Within SevenNet-l3i5+D3(BJ) (machine-learned potential), SnSr$_3$Ge$_2$F$_{18}$ [R32, #155] is found to have a shear sound speed (polycrystalline) of 1.470 km s⁻¹ and a Debye characteristic temperature from elastic data of 196.3 K. Within PET-MAD-S 1.6 (machine-learned potential), AgCuMgI$_4$ [I$\bar{4}$, #82] is found to have a shear sound speed (polycrystalline) of 1.228 km s⁻¹ and a Debye characteristic temperature from elastic data of 124.9 K.